Computed values

According to r²SCAN, tetragonal Cu2HgPbTe4 [I-42m, #121] has a lowest optical phonon at the zone centre (negative if imaginary) of 36.13 cm⁻¹. According to HSE12s, monoclinic Ta5Ge [P2/m, #10] has a volume of 17.5 Å³ per atom. At the r²SCAN level, orthorhombic GaAlAsSb [Pmm2, #25] (-1.5% biaxial strain in the (001) plane) shows a lattice constant a of 4.122 Å, a lattice constant b of 4.127 Å, a lattice constant c of 5.995 Å, a density of 4.778 g/cm³, a mean distance to the nearest neighbour of 2.515 Å and a shortest distance from Ga to its first shell of neighbours of 2.492 Å. At the AK13 level, cubic CaSiO3 perovskite [Pm-3m] (-1% uniaxial strain along [001]) shows a mean electronic relative permittivity of 3.480, a long-wavelength refractive index (mean over directions) of 1.865 and a birefringence (extraordinary less ordinary index) of -0.005. When unstrained CaSiO3 (wollastonite, P-1) is measured, the refractive index is 1.61 (at 589 nm, anisotropic crystal) and the size of the birefringence is 0.014 (at 589 nm, gamma minus alpha). According to PBEsol, tetragonal Hf2ZrIn [P4/mmm, #123] has a volume of 21.7 Å³ per atom. At the r²SCAN level, Sr2GeO4 [I4/mmm] (+2% biaxial strain in the (001) plane, other dimensions held) (remark: without LO-TO splitting) shows a highest zone-center phonon of 565 cm⁻¹. According to r²SCAN, monoclinic Zn5S3Se2 [C2, #5] has a mean distance from Se to its 4 nearest neighbours of 2.443 Å. At the LDA level, GeF4 [I-43m] (at 2 GPa) (remark: without LO-TO splitting) shows a highest zone-center phonon of 751 cm⁻¹. According to r²SCAN, tetragonal YRhCoP2 [I-4m2, #119] (remark: not the ground state; without LO-TO splitting) has a highest zone-center phonon of 401 cm⁻¹. At the MACE-MPA-0 (machine-learned potential) level, monoclinic AgSbO2 [C2/c, #15] (remark: doubtful: it relaxed to a cell whose proportions differ from the given one's by over 8%) shows a formation energy of -1.00 eV per atom. According to HSE06, CuIr3 [Cmmm] has a density of states within about 0.2 eV of the Fermi level of 0.998 states/eV per atom and a mean Fermi velocity of 4.385 10⁵ m/s. According to SevenNet-0+D3(BJ) (machine-learned potential), tetragonal BaZrN2 [I-42d, #122] has a shear modulus (Hill average) of 18.50 GPa, a Young's modulus (Hill average) of 50.80 GPa, an elastic constant C11 of 144.3 GPa, an elastic constant C12 of 65.38 GPa, an elastic constant C13 of 70.53 GPa and an elastic constant C33 of 57.40 GPa. According to r²SCAN, WHfTaC3 [Imm2] has a density of states within about 0.2 eV of the Fermi level of 0.324 states/eV per atom, a Drude plasma energy (mean over directions) of 6.415 eV and a resistivity times mean free path, ρλ (mean over directions) of 9.082 10⁻¹⁶ Ω m². At the r²SCAN level, tetragonal InGaAl2N4 [P-42m, #111] (at 2.5 GPa) shows a lowest optical phonon at the zone centre (negative if imaginary) of 165.7 cm⁻¹, a mean lattice thermal conductivity at 300 K of 97.53 W/(m K), a lattice thermal conductivity across the c axis at 300 K of 106.1 W/(m K), a lattice thermal conductivity along the c axis at 300 K of 80.48 W/(m K) and a mean lattice thermal conductivity at 300 K with a single isotope of each element of 99.74 W/(m K). According to r²SCAN, D019 Mn3Ge has a lowest optical phonon at the zone centre (negative if imaginary) of 115.3 cm⁻¹. According to HSE06, rhombohedral Ga4AlPAs4 [R3m, #160] (-0.75% biaxial strain in the (0001) plane) has a lattice constant a of 3.959 Å, a lattice constant c of 48.99 Å, a density of 4.769 g/cm³, a mean distance to the nearest neighbour of 2.420 Å, a shortest distance from Ga to its first shell of neighbours of 2.407 Å and a longest distance from Ga to its first shell of neighbours of 2.459 Å.